Simulation summary

| Compound | Case | Theory | Remark | Result |
|---|---|---|---|---|
| a regular Si-Si bond with added 2 Cl near the interface of nitrided SiO2 on Si(001) | 1.2 Å into the Si from interface 1 | DFT-HSE06 | one site in one model; the defect moves or rebonds away from this site | total spin magnetisation in charge state +2 0.00 μB |
| an O vacancy with added F near the interface of SiO2 on the polar faces of 4H-SiC | 3.1 Å into the amorphous SiO2 from interface 1, the Si face, (0001), of 4H-SiC against SiO2 | DFT-HSE06 | one site in one model | total spin magnetisation in charge state -1 0.00 μB; nearest-neighbor distance of the F atom, to Si, charge state -1 1.724 Å; atomic charge of F in the intrinsic atomic orbital basis, charge state -1 -0.59 e |
| H atom in an interstitial position near the boundary between orthorhombic HfO2(100) and amorphous Al2O3 | host a-Al2O3, depth from interface 1: 3.6 Å, bonded neighbors: 1 O at q = +1, 2 Al at q = -1 | DFT-HSE06 | one site in one model | total spin magnetisation in charge state 0 1 μB; atomic charge of H in the intrinsic atomic orbital basis, charge state 0 0.04 e; max. Hirshfeld spin per atom (H, q = 0) 0.40 μB |
| Ga vacancy near the pseudomorphic Al0.25Ga0.75N/GaN(0001) interface | 3.5 Å into Al0.25Ga0.75N from interface 2, N-face GaN (000-1) / Al0.25Ga0.75N, 4-fold N coordination | DFT-HSE06 | one site in one model | total spin magnetisation in charge state -1 2 μB; d(N–N), shortest across the vacancy in the -1 charge state 3.47 Å; max. Hirshfeld spin per atom (N, q = -1) 0.73 μB |
| aluminum substituting for indium together with added fluorine near the amorphous HfO2/amorphous In2O3 interface | distance from interface 1 into the amorphous In2O3: 6.7 Å | DFT-HSE06 | one site in one model | total spin magnetisation in charge state -1 0.00 μB |
| substitutional defect Ca_Mo in an unsupported 2H-MoS2 sheet one monolayer thick | - | DFT-HSE06 | such sites, shapes and spins missed their lab check | total magnetic moment (spin only) in charge state +1 1 μB; nearest-neighbour Ca–S distance in charge state +1 2.63 Å; Bader charge of the Ca atom in charge state +1 1.37 e; nearest-neighbour Ca–S distance in charge state 0 2.63 Å; Bader charge of the Ca atom in charge state 0 1.36 e; total magnetic moment (spin only) in charge state -1 1 μB |
| one S atom on free-standing monolayer h-BN with a six-atom hole (one ring) | where it lands | r2SCAN+rVV10 | - | magnetic moment from the integrated net spin density 0.00 μB |
| an O vacancy with added Cl near the interface of Al2O3 on Si(001) | 0.2 Å into the amorphous Al2O3 from interface 1, the upper (001) face of Si against Al2O3 | DFT-HSE06 | one site in one model | total spin magnetisation in charge state -1 0.00 μB; nearest-neighbor distance of the Cl atom, to Al, charge state -1 2.130 Å; atomic charge of Cl in the intrinsic atomic orbital basis, charge state -1 -0.26 e |